First-principles data

Cu$_{2}$TlKO$_{2}$ (space group Imm2, No. 44)
functional: HSE06
computed band gap: 1.82 eV

Mo$_{2}$YCsO$_{8}$ (space group P$\bar{3}$m1, No. 164)
functional: r²SCAN
density: 3.51 g/cm³
energy above competing phases: 20 meV/atom
cohesive energy: 5.86 eV/atom

BaSbF (space group P4/nmm, No. 129)
functional: r²SCAN+rVV10, from the optical spectrum
plasma energy of the free electrons: 5.33 eV

GaCaBa$_{2}$ (space group Cmcm, No. 63)
functional: r²SCAN
computed band gap: 0.00 eV